First-principles data

Pd4GeSi (P4/mmm) | r²SCAN-L | electronic DOS in a window of about ±0.2 eV centered on the Fermi energy 0.346 states/eV per atom
Ir4PdPt3 (I4/mmm, tetragonal), on the lattice of Co4PdPt3 | PBEsol+SOC | electronic DOS in a window of about ±0.2 eV centered on the Fermi energy 1.154 states/eV per atom
OsTlOCl4 (C2/m), +1% biaxial strain in the (100) plane | r2SCAN | electronic DOS in a window of about ±0.2 eV centered on the Fermi energy 0.438 states/eV per atom
AgMgSn2Sr (I-4m2, tetragonal), -1.5% uniaxial strain along [001] | r2SCAN | electronic DOS in a window of about ±0.2 eV centered on the Fermi energy 0.216 states/eV per atom | E(ε) − E(0) 1.687 meV/atom | uniaxial stress σ (positive in tension) -1.260 GPa
In4Sr3 (Immm, orthorhombic) | WC (remark: doubtful: it relaxed to a cell whose proportions differ from the given one's by over 8%) | electronic DOS in a window of about ±0.2 eV centered on the Fermi energy 0.461 states/eV per atom
CdGa3 (P4/mmm, tetragonal), on the lattice of MgGa3 | r2SCAN | electronic DOS in a window of about ±0.2 eV centered on the Fermi energy 0.305 states/eV per atom | Fermi-surface average of vF 14.95 10⁵ m/s
Ni3Ge (P63/mmc), -2.4% uniaxial strain along [1-100] | PBEsol | electronic DOS in a window of about ±0.2 eV centered on the Fermi energy 0.702 states/eV per atom | E(ε) − E(0) 5.209 meV/atom | uniaxial stress σ (positive in tension) -6.272 GPa
C2N3Ti5 (P-6m2, hexagonal) | PBEsol | electronic DOS in a window of about ±0.2 eV centered on the Fermi energy 0.814 states/eV per atom
In3Ni2 (P-3m1, trigonal), +2% biaxial strain in the (11-20) plane, other dimensions held | PBEsol | electronic DOS in a window of about ±0.2 eV centered on the Fermi energy 0.341 states/eV per atom | E(ε) − E(0) 10.44 meV/atom | mean in-plane stress (negative in compression) 4.610 GPa
O6RuSr2Ti (I4/m, tetragonal), at 20 GPa | HSE06 | electronic DOS in a window of about ±0.2 eV centered on the Fermi energy 0.157 states/eV per atom | spin polarization ratio near the Fermi energy -100 % | highest spin magnetic moment among all atomic sites 1.253 μB
AlW3 (P4/mmm) | LDA | electronic DOS in a window of about ±0.2 eV centered on the Fermi energy 0.802 states/eV per atom | Fermi-surface average of vF 4.809 10⁵ m/s
CCoCuLa2 (P4/mmm, tetragonal) | optB88-vdW | electronic DOS in a window of about ±0.2 eV centered on the Fermi energy 0.576 states/eV per atom
MoIr2CuAl4 (P4mm) | PBEsol+SOC | electronic DOS in a window of about ±0.2 eV centered on the Fermi energy 0.522 states/eV per atom | highest spin magnetic moment among all atomic sites 0.358 μB | max. abs. orbital moment on a single atom 0.011 μB
BaP2Ta2 (I4/mmm, tetragonal) | HSE06 | electronic DOS in a window of about ±0.2 eV centered on the Fermi energy 0.344 states/eV per atom
AlMgNi2 (P4/mmm, tetragonal), +0.75% uniaxial strain along [110] | r²SCAN+rVV10 | electronic DOS in a window of about ±0.2 eV centered on the Fermi energy 0.534 states/eV per atom | Fermi-surface average of vF 4.872 10⁵ m/s | E(ε) − E(0) 0.209 meV/atom | uniaxial stress σ (positive in tension) 1.219 GPa
Mo2Si4TiV (Pmm2, orthorhombic) | r2SCAN | electronic DOS in a window of about ±0.2 eV centered on the Fermi energy 0.520 states/eV per atom
WTiS2Se2 (P3m1) | r²SCAN+D3(BJ) | electronic DOS in a window of about ±0.2 eV centered on the Fermi energy 0.264 states/eV per atom
CaRh2SnTl (I4mm, tetragonal), at 5 GPa | r2SCAN | electronic DOS in a window of about ±0.2 eV centered on the Fermi energy 0.398 states/eV per atom
beta-Cu3Ti | WC | electronic DOS in a window of about ±0.2 eV centered on the Fermi energy 0.661 states/eV per atom
FePb2 (P42/mnm, tetragonal) | PBEsol (remark: not the ground state) | electronic DOS in a window of about ±0.2 eV centered on the Fermi energy 0.996 states/eV per atom | spin polarization ratio near the Fermi energy -48.46 % | Voigt–Reuss–Hill shear modulus 34.48 GPa | E_Hill 77.13 GPa | elastic stiffness constant C11 67.76 GPa | elastic stiffness constant C12 37.76 GPa
gamma-CuTi-type AgTi, +1.2% shear strain between [100] and [001] | PBEsol | electronic DOS in a window of about ±0.2 eV centered on the Fermi energy 0.464 states/eV per atom | Fermi-surface average of vF 3.912 10⁵ m/s | E(ε) − E(0) 0.496 meV/atom | shear stress component 0.798 GPa
PRu (Cmcm, orthorhombic) | HSE06 | electronic DOS in a window of about ±0.2 eV centered on the Fermi energy 0.341 states/eV per atom | Fermi-surface average of vF 6.874 10⁵ m/s
Hf2ZrTiN4 (P4mm) | v2-sregTM | electronic DOS in a window of about ±0.2 eV centered on the Fermi energy 0.353 states/eV per atom
CaS2Y (R-3m, rhombohedral) | LDA | electronic DOS in a window of about ±0.2 eV centered on the Fermi energy 0.321 states/eV per atom | Fermi-surface average of vF 6.894 10⁵ m/s